## TiZrSnS6 (space group #8), under biaxial strain of +1.6% in the (001) plane
r2SCAN+D3(BJ) results
remark: without LO-TO splitting
maximum zone-center phonon frequency (no LO-TO splitting): 361 cm⁻¹

## InSnIBr2 (space group #12)
DFT (r2SCAN) results
effective mass of electrons: 0.38 m₀